DFT results

GGA-PBEsol predicts that Ni4Pt3Co in #123 (remark: without LO-TO splitting) has a highest optical phonon frequency at Γ of 256 cm⁻¹.

HSE predicts that ordered CaSe0.5Te0.5 in #123 has a calculated lowest direct bandgap of 2.598 eV.